Relaxed structures from a DFT study of the reaction SiCl2* → SiCl* + Cl* (decomposition of an adsorbed fragment; the group's Cl moves to a surface Si atom that is two bonds from its site) bridging the two atoms of one dimer (Si and Si) on otherwise clean Si0.5Ge0.5(001)-2×1, strained to the lattice of Si (−2.0%)

They can include metastable forms and reference structures, such as a clean host or a free molecule. Learned potentials proposed many of the starting structures, and made any amorphous part.

A slab (Cl2Ge55H32Si58), relaxed in r2SCAN+rVV10 with the first 64 atoms held:
147
Lattice="15.3748 0 0 0 15.3748 0 0 0 25" pbc="T T F"
H 1.922 0.803 6.033
H 5.766 0.766 6
H 9.609 0.803 6.033
H 13.453 0.766 6
H 1.922 3.04 6.033
H 9.609 3.04 6.033
H 5.766 3.078 6
H 13.453 3.078 6
H 1.922 4.647 6.033
H 5.766 4.647 6.033
H 9.609 4.61 6
H 13.453 4.61 6
H 1.922 6.884 6.033
H 5.766 6.884 6.033
H 9.609 6.921 6
H 13.453 6.921 6
H 1.922 8.453 6
H 5.766 8.453 6
H 9.609 8.453 6
H 13.453 8.491 6.033
H 13.453 10.728 6.033
H 1.922 10.765 6
H 5.766 10.765 6
H 9.609 10.765 6
H 1.922 12.335 6.033
H 5.766 12.335 6.033
H 9.609 12.297 6
H 13.453 12.335 6.033
H 1.922 14.571 6.033
H 5.766 14.571 6.033
H 9.609 14.609 6
H 13.453 14.571 6.033
Si 1.922 1.922 7.018
Ge 5.766 1.922 7.018
Si 9.609 1.922 7.018
Ge 13.453 1.922 7.018
Si 1.922 5.766 7.018
Si 5.766 5.766 7.018
Ge 9.609 5.766 7.018
Ge 13.453 5.766 7.018
Ge 1.922 9.609 7.018
Ge 5.766 9.609 7.018
Ge 9.609 9.609 7.018
Si 13.453 9.609 7.018
Si 1.922 13.453 7.018
Si 5.766 13.453 7.018
Ge 9.609 13.453 7.018
Si 13.453 13.453 7.018
Si 0 1.922 8.424
Ge 3.844 1.922 8.424
Si 7.687 1.922 8.424
Ge 11.531 1.922 8.424
Ge 0 5.766 8.424
Si 3.844 5.766 8.424
Ge 7.687 5.766 8.424
Ge 11.531 5.766 8.424
Ge 0 9.609 8.424
Si 3.844 9.609 8.424
Si 7.687 9.609 8.424
Si 11.531 9.609 8.424
Ge 0 13.453 8.424
Ge 3.844 13.453 8.424
Si 7.687 13.453 8.424
Si 11.531 13.453 8.424
Si 7.678 0.001 9.788
Si 15.32 0.025 9.814
Ge 7.658 3.822 9.843
Ge 15.331 3.811 9.838
Si 3.884 3.865 9.782
Si 11.582 3.85 9.842
Ge 3.844 7.686 9.82
Ge 11.551 7.717 9.84
Si 15.363 7.688 9.815
Ge 3.864 11.503 9.827
Si 7.695 11.527 9.774
Si 11.556 11.532 9.78
Si 15.356 11.537 9.819
Ge 3.832 0 9.874
Ge 7.679 7.71 9.857
Ge 11.561 15.344 9.859
Si 1.847 0.026 11.15
Ge 1.974 3.81 11.143
Si 1.883 7.722 11.139
Si 1.899 11.514 11.119
Si 9.62 11.548 11.087
Si 9.574 15.35 11.144
Ge 9.638 3.804 11.201
Si 9.625 7.741 11.191
Ge 5.726 3.831 11.317
Si 13.438 3.799 11.293
Ge 5.748 7.691 11.349
Ge 13.493 7.722 11.298
Ge 5.817 11.522 11.275
Ge 13.458 11.564 11.283
Ge 5.797 15.363 11.306
Si 13.476 15.359 11.308
Si 1.924 1.895 12.528
Si 9.61 1.852 12.538
Ge 1.93 5.791 12.521
Si 1.904 9.631 12.469
Si 9.62 9.665 12.472
Ge 1.895 13.446 12.499
Si 9.634 13.431 12.462
Ge 9.614 5.829 12.595
Si 13.44 1.904 12.684
Ge 13.55 5.728 12.716
Si 13.49 9.641 12.722
Ge 5.722 1.901 12.81
Ge 5.75 5.749 12.821
Ge 5.74 9.63 12.806
Ge 5.77 13.433 12.79
Si 13.437 13.481 12.754
Ge 0.036 1.845 14.044
Si 0.093 9.541 13.995
Si 3.671 9.711 14.039
Si 7.826 9.694 13.986
Ge 11.473 9.757 13.996
Si 7.836 13.366 13.999
Ge 11.48 1.773 14.065
Ge 7.786 1.943 14.131
Si 3.691 1.991 14.084
Ge 11.581 5.741 14.128
Si 0.116 5.899 14.105
Si 3.738 13.269 14.079
Ge 11.406 13.429 14.065
Si 0.026 13.558 14.065
Ge 3.754 5.634 14.216
Ge 7.761 5.66 14.207
Si 0.953 3.868 14.842
Si 2.797 7.7 14.813
Si 0.939 11.559 14.779
Si 10.554 3.773 14.872
Ge 2.856 15.304 14.885
Si 8.777 15.304 14.856
Si 10.944 7.765 15.132
Si 8.346 7.756 15.16
Si 8.537 11.528 15.261
Si 0.565 7.757 15.508
Ge 3.213 11.486 15.672
Ge 10.989 11.536 15.659
Ge 11.042 15.298 15.703
Ge 0.474 15.351 15.69
Ge 3.21 3.74 15.75
Ge 8.306 3.782 15.754
Si 9.673 7.88 17.057
Cl 7.496 11.539 17.078
Cl 9.632 6.034 18.033

A slab (Cl2Ge55H32Si58), relaxed in r2SCAN+rVV10 with the first 64 atoms held:
147
Lattice="15.3748 0 0 0 15.3748 0 0 0 25" pbc="T T F"
H 1.922 0.803 6.033
H 5.766 0.766 6
H 9.609 0.803 6.033
H 13.453 0.766 6
H 1.922 3.04 6.033
H 9.609 3.04 6.033
H 5.766 3.078 6
H 13.453 3.078 6
H 1.922 4.647 6.033
H 5.766 4.647 6.033
H 9.609 4.61 6
H 13.453 4.61 6
H 1.922 6.884 6.033
H 5.766 6.884 6.033
H 9.609 6.921 6
H 13.453 6.921 6
H 1.922 8.453 6
H 5.766 8.453 6
H 9.609 8.453 6
H 13.453 8.491 6.033
H 13.453 10.728 6.033
H 1.922 10.765 6
H 5.766 10.765 6
H 9.609 10.765 6
H 1.922 12.335 6.033
H 5.766 12.335 6.033
H 9.609 12.297 6
H 13.453 12.335 6.033
H 1.922 14.571 6.033
H 5.766 14.571 6.033
H 9.609 14.609 6
H 13.453 14.571 6.033
Si 1.922 1.922 7.018
Ge 5.766 1.922 7.018
Si 9.609 1.922 7.018
Ge 13.453 1.922 7.018
Si 1.922 5.766 7.018
Si 5.766 5.766 7.018
Ge 9.609 5.766 7.018
Ge 13.453 5.766 7.018
Ge 1.922 9.609 7.018
Ge 5.766 9.609 7.018
Ge 9.609 9.609 7.018
Si 13.453 9.609 7.018
Si 1.922 13.453 7.018
Si 5.766 13.453 7.018
Ge 9.609 13.453 7.018
Si 13.453 13.453 7.018
Si 0 1.922 8.424
Ge 3.844 1.922 8.424
Si 7.687 1.922 8.424
Ge 11.531 1.922 8.424
Ge 0 5.766 8.424
Si 3.844 5.766 8.424
Ge 7.687 5.766 8.424
Ge 11.531 5.766 8.424
Ge 0 9.609 8.424
Si 3.844 9.609 8.424
Si 7.687 9.609 8.424
Si 11.531 9.609 8.424
Ge 0 13.453 8.424
Ge 3.844 13.453 8.424
Si 7.687 13.453 8.424
Si 11.531 13.453 8.424
Si 15.312 0.02 9.825
Ge 7.661 3.821 9.848
Si 11.573 3.846 9.847
Ge 15.334 3.811 9.842
Si 3.904 3.875 9.799
Ge 3.834 7.679 9.817
Ge 7.659 7.699 9.844
Ge 11.544 7.713 9.837
Si 15.361 7.683 9.812
Ge 3.862 11.505 9.823
Si 7.683 11.539 9.762
Si 11.563 11.539 9.766
Si 15.367 11.545 9.81
Si 7.694 15.368 9.803
Ge 3.829 0.005 9.868
Ge 11.56 15.343 9.867
Si 9.619 11.557 11.045
Ge 1.982 3.812 11.145
Si 1.877 7.716 11.14
Si 1.9 11.513 11.12
Si 1.848 0.028 11.151
Ge 9.63 3.813 11.217
Si 9.603 7.691 11.162
Si 9.593 15.328 11.188
Ge 5.793 0.018 11.295
Si 13.435 3.801 11.295
Ge 5.733 7.662 11.343
Ge 13.492 7.714 11.291
Ge 5.812 11.521 11.27
Ge 13.469 11.587 11.258
Si 13.461 15.354 11.336
Ge 5.753 3.881 11.359
Si 9.551 9.657 12.346
Si 1.926 1.895 12.528
Ge 1.944 5.79 12.532
Si 1.892 9.628 12.467
Ge 1.894 13.446 12.497
Si 9.649 13.379 12.506
Si 9.596 1.847 12.557
Ge 9.598 5.812 12.624
Si 13.44 1.909 12.698
Ge 13.549 5.726 12.73
Si 13.524 9.668 12.664
Ge 5.724 1.927 12.815
Ge 5.706 9.604 12.769
Ge 5.735 13.456 12.754
Si 13.441 13.458 12.796
Ge 5.834 5.794 12.923
Ge 11.436 9.643 13.757
Si 7.798 9.645 13.885
Ge 0.044 1.863 14.047
Si 0.086 9.553 13.997
Si 3.662 9.699 14.028
Si 7.793 13.464 13.951
Ge 11.47 1.777 14.071
Si 3.691 1.999 14.088
Ge 11.573 5.72 14.139
Si 0.119 5.914 14.112
Si 3.732 13.273 14.079
Si 0.041 13.568 14.08
Ge 7.769 2.05 14.173
Ge 3.773 5.643 14.232
Ge 11.412 13.459 14.19
Ge 7.875 5.815 14.37
Si 2.784 7.697 14.821
Si 0.951 11.564 14.782
Si 8.731 0.014 14.866
Si 10.54 3.771 14.933
Si 0.959 3.889 14.85
Ge 2.859 15.311 14.889
Si 10.983 7.785 15.099
Si 8.301 11.536 15.119
Si 8.595 7.988 15.322
Ge 10.683 11.255 15.439
Si 0.551 7.772 15.519
Ge 3.226 11.479 15.666
Ge 0.479 15.369 15.697
Ge 3.212 3.747 15.756
Ge 10.984 15.346 15.77
Ge 8.309 3.837 15.864
Si 10.172 9.107 16.823
Cl 7.352 11.525 16.979
Cl 10.219 8.898 18.872
